r²SCAN gives the (0001) surface of rhombohedral Ca2TiGeO6 (space group R3, #146) an E_surf of 0.98 J/m^2. PBEsol predicts that the (0001) surface of hexagonal HfZrBe4 (space group P6/mmm, #191) has an E_surf of 2.38 J/m^2.